Calculated properties

rhombohedral Hf5N4 (R-3m) | r²SCAN | calculated band gap Eg 0.00 eV
Ta2Cr3Si (P63/mmc) | Ziman's formula (on r2SCAN's electron-phonon coupling, with PBEsol's spin-orbit correction) | temperature coefficient of the phonon-limited resistivity at 300 K (r2SCAN, with any spin-orbit correction) 0.403 % per K
tetragonal Mn7SnN2 (P4/mmm) | r²SCAN | maximum local moment m_max 4.06 μB | μ0M 0.23 T | abs(P(EF)) 20 % | FM stabilisation energy against the most favourable competing order -128 meV per magnetic atom
double perovskite Ba2YIrO6 | r²SCAN | maximum local moment m_max 0.85 μB | μ0M 0.16 T | abs(P(EF)) 100 % | FM stabilisation energy against the most favourable competing order 45 meV per magnetic atom
cubic Ca5Pd6Ge6 (Im-3m) | r²SCAN | spectral width of the hyperbolic region 0.00 eV | CIELAB chroma C*ab 12 | CIELAB L* 75 | red–green coordinate a* -11 | CIE 1976 colour parameter b* 6 | lowest plasma energy Ep over electric-field directions 3.90 eV
monoclinic AgBiW2O8 (silver bismuth tungstate) (C2/m) | r2SCANh | electronic part of the relative permittivity (εel) 4.89 | lowest optical phonon frequency at Γ -4 cm^-1 | maximum zone-center phonon frequency with LO-TO splitting 956 cm^-1
orthorhombic CsZnScTe3 (Cmcm) | G0W0 with spin-orbit coupling | calculated band gap Eg 2.04 eV
monoclinic W2O3I4 (C2/m) | r2SCAN+D4 | heat of formation -1.16 eV atom⁻¹
hexagonal TbAgSn (P63mc) | r²SCAN | volume 23.8 Å^3/atom
ZnBeGe2N4 (I-4) | r²SCAN | κph,a (300 K, r2SCAN BTE) 47.36 W m-1 K-1 | phonon thermal conductivity along b at 300 K from r²SCAN Boltzmann transport calculations 47.36 W m-1 K-1 | lattice thermal conductivity along [001] at 300 K obtained by solving the BTE with r2SCAN force constants 57.80 W m-1 K-1 | mean free path above which phonons carry half of the heat at 300 K (Boltzmann transport, r²SCAN) 203.6 nm | average lattice thermal conductivity κL at 300 K without isotope scattering (Boltzmann transport equation, r2SCAN) 60.02 W m-1 K-1 | r2SCAN BTE 4ph share of heat-carrying phonon scattering at T = 300 K 2.2 %
orthorhombic SbSeI (antimony selenide iodide) (Pnma) | HSE06+D3 | net magnetic moment μ 0.00 μ_B/atom
triclinic ZnV4(PO4)6 (P-1) | r2SCAN+U (remark: without scattering by spins) | r2SCAN+U phonon thermal conductivity in the a direction at 300 K from Boltzmann transport theory 2.74 W m-1 K-1 | b-axis κL at 300 K from the phonon BTE with r2SCAN+U 2.27 W m-1 K-1 | r²SCAN+U Boltzmann transport lattice thermal conductivity κ_lat along [001] at 300 K 2.75 W m-1 K-1 | largest principal value of the r2SCAN+U BTE lattice thermal conductivity tensor at 300 K 3.07 W m-1 K-1 | r2SCAN+U BTE mean phonon thermal conductivity at 300 K neglecting phonon-isotope scattering 2.67 W m-1 K-1